DFT results

We ran HSE on LuIn2Al (P4/mmm, #123) and found that its bulk modulus is 64 GPa.
We ran rigid-ion Morse (force field) on Mg2Zn2SnSiO8 (C2/m, #12) and found that its bulk modulus is 156 GPa.
We ran GGA-PBEsol on Ba2N2Br (C2/c, #15) and found that its bulk modulus is 41 GPa.
When silver bismuth tungstate (AgBiW2O8) (P-1, #2) is calculated with PET-MAD-S 1.6+D3(BJ) (machine-learned potential), the bulk modulus is 81 GPa.
We ran PET-OMAD-S (machine-learned potential) on BaRhSi2 (R-3m) and found that its bulk modulus is 83 GPa.
We ran BEEF-vdW on LiScAlBiO6 (R3, #146) and found that its bulk modulus is 126 GPa.
We ran MACE-MPA-0 (machine-learned potential) on Be2CdZnO4 (P3m1, #156) and found that its bulk modulus is 137 GPa.
When BaIr2O6 (P-31m, #162) is calculated with GGA-PBEsol, the bulk modulus is 95 GPa.
We ran MACE-MPA-0 (machine-learned potential) on Ag2CdSiS3Se (Cm, #8) and found that its bulk modulus is 50 GPa.
When BeSnPAs (I2_12_12_1, #24) is calculated with GGA-PBEsol, the bulk modulus is 72 GPa.
When K2CuBi (Cmcm, #63) is calculated with GGA-PBEsol, the bulk modulus is 17 GPa.
We ran HSE on TiGeTe (P4/nmm, #129) and found that its bulk modulus is 102 GPa.
When CoNiAg4 (P4/mmm, #123) is calculated with MACE-MPA-0 (machine-learned potential), the bulk modulus is 106 GPa.
When NiPd5In2Sn4 (Immm, #71) is calculated with PET-OMat-S (machine-learned potential), the bulk modulus is 101 GPa.
When Ta6MoRh (Cmmm) is calculated with SevenNet-l3i5 (machine-learned potential), the bulk modulus is 205 GPa.
When NaScCuAgCl6 (R3, #146) is calculated with MACE-MPA-0 (machine-learned potential), the bulk modulus is 25 GPa.